First-principles data

compound	space group	system	theory	remark	result
InBa2O3F	P4/nmm, no. 129	-	DFT-PBEsol	without LO-TO splitting	highest Γ-point phonon frequency 579 1/cm
Si3GeO8	R-3, no. 148	-	DFT-r2SCAN	-	min. optical phonon freq. at Γ (imag. as negative) 179.6 1/cm; phonon thermal conductivity κph in the plane normal to c at room temperature 14.31 W/mK
TaCs2SBr5	I4mm, no. 107	-	PET-OMat-S+D3(BJ) (machine-learned potential)	-	ΔEf -1.61 eV per atom
AlGa3PAs3	Pmm2, no. 25	-0.75% uniaxial strain along [010]	DFT-PBEsol	-	atomic volume 22.0 Å³/atom
wurtzite CdSe	P63mc	+0.75% uniaxial strain along [11-20]	DFT-PBEsol	-	energy relative to the unstrained structure 0.208 meV/atom; tension-positive uniaxial stress 0.316 GPa
V3HfS3Se5	P3m1, no. 156	-	rVV10	-	atomic volume 21.1 Å³/atom
Pb5SnSi2	I-4, no. 82	-	PET-OMAD-S (machine-learned potential)	without LO-TO splitting	highest Γ-point phonon frequency 279 1/cm
PdPtFeTa	I-4m2, no. 119	-1% biaxial strain in the (001) plane	DFT-r2SCAN	-	electronic DOS in a window of about ±0.2 eV centered on the Fermi energy 0.672 states/eV per atom; ⟨vF⟩ 3.029 10⁵ m/s; near-EF spin polarization -57.27 %; maximum spin magnetic moment on a single atom 2.600 Bohr magnetons; energy relative to the unstrained structure 3.065 meV/atom; average of the two in-plane principal stresses (tension taken as positive) -3.466 GPa